ordered In0.5Ga0.5P0.25Sb0.75 (P-4m2), in the In2Al2PSb3 lattice | PET-OMat-S (machine-learned potential) | Voigt–Reuss–Hill shear modulus 25.32 GPa | Hill Young's modulus E_H 63.83 GPa | C11 84.63 GPa | C12 16.94 GPa | C13 32.61 GPa | C33 66.36 GPa
MnAuAg (I4mm) | PET-OMat-S (machine-learned potential) | Voigt–Reuss–Hill shear modulus 22.55 GPa | Hill Young's modulus E_H 63.04 GPa | C11 108.8 GPa | C12 108.4 GPa | C13 86.44 GPa | C33 147.2 GPa
La3VSb5 (P63/mcm) | PET-OMat-S (machine-learned potential) | Voigt–Reuss–Hill shear modulus 29.49 GPa | Hill Young's modulus E_H 75.56 GPa | C11 99.53 GPa | C12 44.29 GPa | C13 31.16 GPa | C33 105.3 GPa
BaW2O6 (P-31m) | PET-OMAD-S (machine-learned potential) | Voigt–Reuss–Hill shear modulus 22.29 GPa | Hill Young's modulus E_H 61.29 GPa | C11 158.0 GPa | C12 94.69 GPa | C13 65.37 GPa | C33 70.35 GPa
Ag5Pt4Ni (Pmmm) | MACE-MPA-0 (machine-learned potential) | Voigt–Reuss–Hill shear modulus 38.55 GPa | Hill Young's modulus E_H 105.5 GPa | VRH Poisson's ratio 0.368 | speed of sound (longitudinal, polycrystalline) 3.620 km/s | polycrystalline transverse sound velocity 1.653 km/s | θ_D from elastic constants 219.1 K
SrVI4 (P2/m) | PET-OMat-S+D3(BJ) (machine-learned potential) | Voigt–Reuss–Hill shear modulus 8.85 GPa | Hill Young's modulus E_H 22.37 GPa | VRH Poisson's ratio 0.264
AgBiTe (C2/c) | r²SCAN | Voigt–Reuss–Hill shear modulus 14.09 GPa | Hill Young's modulus E_H 35.29 GPa | VRH Poisson's ratio 0.253 | speed of sound (longitudinal, polycrystalline) 2.294 km/s | polycrystalline transverse sound velocity 1.320 km/s
Ru3IrGa4 (R-3m) | SevenNet-l3i5 (machine-learned potential) | Voigt–Reuss–Hill shear modulus 35.63 GPa | Hill Young's modulus E_H 101.0 GPa | C11 251.6 GPa | C12 182.2 GPa | C13 181.8 GPa | C33 244.6 GPa